Computed values

At the PET-OMAD-S (machine-learned potential) level, V6C5 [C2/m] (on the lattice of Nb6C5) shows a lowest zone-center optical phonon frequency (negative if imaginary) of 157.6 1/cm.